Computed values

formula, space group, system, method, remark, result
rhombohedral B3 V1, "R-3m, #166", -, HSE, -, electronic DOS in a window of about ±0.2 eV centered on the Fermi energy 0.083 states/eV per atom
tetragonal Cd1 Co2 In2 Mg1 Ni2, "P-4m2, #115", P = 4 GPa, HSE, -, electronic DOS in a window of about ±0.2 eV centered on the Fermi energy 0.294 states/eV per atom; near-EF spin polarization -12.22 %; largest single-site spin moment (m_max) 1.801 μ_B
rhombohedral Pd2 Te3, "R-3m, #166", -, LDA, doubtful, electronic DOS in a window of about ±0.2 eV centered on the Fermi energy 0.401 states/eV per atom
tetragonal Lu1 Mg6 Y1, "P4/mmm, #123", -, r²SCAN, doubtful, electronic DOS in a window of about ±0.2 eV centered on the Fermi energy 0.796 states/eV per atom